Calculations on gaseous SnMe3(dmae) (name: (2-dimethylaminoethoxo)trimethyltin) with PBE0-D3(BJ)//ωB97X-D3(BJ) (remark: not checked against measurements; the ion is at best metastable) yield a VDE of the anion of 1.39 eV.